At the HSE06 hybrid DFT level, an In_Hf-F_i pair in baddeleyite-type HfO2 (remark: In_Hf–F_i(0) can rearrange into a lower defect; the host may rearrange around In_Hf–F_i(0); In_Hf–F_i can rearrange into a lower defect) shows a net spin moment at charge 0 of 0 μ_B.